With r²SCAN+rVV10, we obtain for the reaction O-H* + Zr(NMe2)4 → O-Zr(NMe2)3* + HNMe2 (first ligand exchange) on non-crystalline SiO₂ bearing 4.1 surface OH groups per nm² (1.45 nm² surface cell) (remark: one patch of a glass that a learned potential made; other bonds change too) a calculated thin-slab band gap with surface states for the product surface after any gaseous product has desorbed of 3.11 eV.